When a sheet of PtSSe is calculated with mBEEF (remark: doubtful), the conduction band minimum below the vacuum level is 4.98 eV. We ran r²SCAN on the (001) surface of Nb2WMo8 (C2/m) (20.4 Å film) and found that its near-Fermi-level density of states (DOS, window half-width ≈ 0.2 eV) is 0.658 states/eV per atom. We ran PBEsol on the (110) surface of GaAl4N5 (I4/m) (9.1 Å film) and found that its computed E<sub>g</sub> is 2.08 eV. We ran r²SCAN on a Lu substitutional on U (Lu<sub>U</sub>) in UPt<sub>2</sub>Si<sub>2</sub> (No. 69) (1/6 substitution) (remark: doubtful: it relaxed to a cell whose proportions differ from the given one's by over 8%) and found that its substitution energy is -0.81 eV. When ordered YAgSe<sub>0.25</sub>S<sub>0.75</sub>Te (No. 8) is calculated with LDA (remark: doubtful: it includes the strain energy of another functional's geometry), the heat of formation is -1.18 eV per atom. We ran mTASK on Zn<sub>3</sub>Al<sub>3</sub>As<sub>2</sub>PS<sub>3</sub> (No. 8) and found that its hole effective mass (harmonic mean over directions) is 0.373 m_e. We ran HSE12s on the (110) facet of VMo (No. 227) (17.2 Å thick layer) (remark: doubtful: it includes the strain energy of another functional's geometry) and found that its surface energy is 3.12 J m⁻². We ran r²SCAN on Rh5Ge2Si (Pbam) and found that its near-Fermi-level density of states (DOS, window half-width ≈ 0.4 eV) is 0.491 states/eV per atom. When a neutral Kr interstitial in BeZnTe2 (Pmc21) (32-atom cell, from the pure elements) is calculated with r2SCAN+rVV10, the E<sub>f</sub> is 3.99 eV. We ran HSE12 on the (001) facet of lead(IV) sulfide (No. 205) (10.3 Å thick layer) (remark: doubtful: it includes the strain energy of another functional's geometry) and found that its surface energy is 0.16 J m⁻². We ran HSE06 on the (11-20) facet of NaF<sub>3</sub> (No. 166) (7.4 Å thick layer) and found that its valence band maximum below the vacuum level is 9.50 eV. When the (10-10) facet of thorium nitride fluoride (No. 166) (3.4 Å thick layer) is calculated with r²SCAN, the average nearest-neighbor distance is 2.287 angstrom, the geometric slab thickness excluding atomic radii is 2.573 angstrom and the shortest interatomic distance is 2.082 angstrom. When a neutral Ga-on-P antisite (site 1 of 3) in Ga3Al3P5As (P2) (24-atom cell, from the pure elements) is calculated with PET-OMat-S (machine-learned potential), the E<sub>f</sub> is 2.72 eV. We ran r²SCAN on a sheet of Ge<sub>2</sub>O<sub>3</sub> (No. 148) (thickness 1 layer) and found that its conduction band minimum below the vacuum level is 1.92 eV. When Zr2N2O (I4/mmm) is calculated with r²SCAN, the cell volume per atom is 17.8 Å3/atom. When a C substitutional on Be (C<sub>Be</sub>) in zinc blende beryllium sulphide (No. 216) (1/27 substitution) is calculated with optPBE-vdW, the substitution energy is 7.02 eV. When the (11-20) facet of LiZrSe<sub>2</sub> (No. 164) (11.0 Å thick layer) is calculated with r²SCAN, the surface energy is 0.72 J m⁻². When TaNb3O8 (Immm) is calculated with MACE-MPA-0 (machine-learned potential), the lowest zone-centre optic mode frequency (negative when imaginary) is 74.38 cm^-1. When Ca<sub>4</sub>Sc<sub>4</sub>AlZn<sub>15</sub> (No. 160) is calculated with r2SCAN+rVV10 (remark: doubtful: the average over energy may be far from the value at the Fermi level itself, and can even change the other way), the near-Fermi-level density of states (DOS, window half-width ≈ 0.4 eV) is 0.477 states/eV per atom. We ran r²SCAN on the neutral C vacancy (V<sub>C</sub>) in Y<sub>4</sub>SnC<sub>2</sub>Bi (No. 187) (periodic cell with 32 atoms) and found that its mean radial shift ⟨Δr⟩ of the defect's first neighbours (negative if inward) is 0.091 angstrom and its maximum host-atom displacement is 0.206 angstrom. We ran r²SCAN on the neutral Ni vacancy (V<sub>Ni</sub>) in Mg<sub>2</sub>Ni<sub>3</sub>As (No. 166) (periodic cell with 24 atoms) and found that its near-Fermi-level density of states (DOS, window half-width ≈ 0.4 eV) is 0.476 states/eV per atom. When Co<sub>7</sub>Pt<sub>3</sub> (No. 12) is calculated with MEAM (force field), the cell volume per atom is 12.8 Å3/atom. We ran PET-MAD-S 1.6+D3(BJ) (machine-learned potential) on At2BrCl5 (Cm) and found that its cell volume per atom is 31.7 Å3/atom. When C14 Laves phase URe<sub>2</sub> is calculated with r²SCAN, the near-Fermi-level density of states (DOS, window half-width ≈ 0.4 eV) is 1.650 states/eV per atom. When Ta<sub>5</sub>Rh (No. 65) is calculated with r²SCAN, the near-Fermi-level density of states (DOS, window half-width ≈ 0.2 eV) is 0.675 states/eV per atom. We ran rev-vdW-DF2 on a sheet of 2H-WS2 (P63/mmc) (1 layer) and found that its hole effective mass (harmonic mean over directions) is 0.424 m_e. We ran SevenNet-l3i5 (machine-learned potential) on the neutral Ga vacancy (V<sub>Ga</sub>) in MnRh<sub>3</sub>Ga<sub>2</sub> (No. 164) (relative to the pure elements, supercell of 36 atoms) and found that its E<sub>f</sub> is 2.25 eV. When the neutral Pt vacancy (V<sub>Pt</sub>) in Zr<sub>2</sub>PtGa<sub>2</sub> (No. 127) (periodic cell with 30 atoms) is calculated with r²SCAN, the mean radial shift ⟨Δr⟩ of the defect's first neighbours (negative if inward) is -0.097 angstrom and the maximum host-atom displacement is 0.186 angstrom. We ran rMS-RPBEl on Sn<sub>3</sub>Ge<sub>4</sub>Si<sub>5</sub> (No. 8) and found that its near-Fermi-level density of states (DOS, window half-width ≈ 0.4 eV) is 0.082 states/eV per atom. When Ge substituting for Al (next to 6 C) in Al2CO (R-3m) (1 in 16) is calculated with LDA (remark: doubtful: it includes the strain energy of another functional's geometry), the substitution energy is 3.58 eV. We ran HSE06 on the (001) facet of K2NiF4-type C2S (5.8 Å thick layer) and found that its average nearest-neighbor distance is 1.977 angstrom, its geometric slab thickness excluding atomic radii is 3.593 angstrom and its shortest interatomic distance is 1.783 angstrom. We ran HSE06 on a neutral Cu interstitial defect (Cu<sub>i</sub>) in MgPb<sub>7</sub>Se<sub>8</sub> (No. 2) (periodic cell with 32 atoms) and found that its computed largest gap near E<sub>F</sub> is 0.900 eV and its computed occupied-unoccupied gap is 0.000 eV.